compound & space group & case & method & remark & magnetic moment [μB per atom] & measured \\
\hline
tetragonal Ba$_2$TiRuO$_6$ & P4/mmm & lattice fixed to that of Sr$_2$TiRuO$_6$ & DFT (PBEsol) & doubtful & 0.04 & - \\
hexagonal nickel & P6$_3$/mmc & - & DFT-LDA & - & 0.59 & Ni (Fm-3m): saturation moment per atom 0.62 μB (ground state) \\
tetragonal Fe$_2$IrPd & P4/mmm & - & RPBE & - & 0.00 & - \\
Cs2LiMoF6 & Fm-3m & - & DFT (PBEsol) & - & 0.30 & - \\
cubic CoMgCr$_4$O$_8$ & F$\bar{4}$3m & - & HSE06 hybrid DFT & not the ground state & 1.07 & - \\
Fe7Co4Ni3 & P4/mmm & -1% uniaxial strain along [001] & DFT (PBE) & - & 2.00 & - \\
trigonal Co$_4$Cu$_3$Al$_7$ & P3m1 & under uniaxial strain of -0.8% in the [11$\bar{2}$0] direction & DFT (PBE) & - & 0.23 & - \\
orthorhombic Ir$_2$CoPtAl$_4$ & Cmmm & - & DFT-LDA & - & 0.07 & - \\
tetragonal SrFeNO$_2$ & P4/mmm & at 2.5 GPa & DFT (PBEsol) & - & 0.39 & - \\
monoclinic CsNi$_2$As$_6$O$_{18}$ & Cm & - & PBE+U & - & 0.11 & - \\
Mn4Se3Te & Pmm2 & -2.4% uniaxial strain along [100] & optB88-vdW+U & - & 0.00 & - \\
rhombohedral ScCo$_3$Al$_9$ & R32 & - & DFT (PBE) & - & 0.00 & - \\